Computed values

| Crystal | Space group | System | Functional | Remark | Result |
|---|---|---|---|---|---|
| Ag3HfRh8 | P3m1, #156 | - | r²SCAN | - | D_calc 11.71 g/cc; mean nearest-neighbour distance 2.656 Å; unit-cell parameter a 5.108 Å; unit-cell parameter c 8.318 Å; average of the 16 shortest interatomic distances from the Ag site 3.021 Å |
| ZrNiAs | Cmcm, #63 | (001) in-plane biaxial strain of +1.6% | r2SCAN+D3(BJ) | - | unit-cell parameter a 3.672 Å; cell length b 14.24 Å; unit-cell parameter c 3.851 Å; D_calc 7.416 g/cc; mean nearest-neighbour distance 2.410 Å; min. As–1NN distance 2.236 Å |
| Sr2CoAsO6 | I4/m | - | PET-OMat-S (machine-learned potential) | not the ground state; without LO-TO splitting | highest optical phonon frequency at Γ 655 1/cm |
| Ag3Cd2BiO6 | C2/m, #12 | - | GGA-PBEsol | without LO-TO splitting | highest optical phonon frequency at Γ 556 1/cm |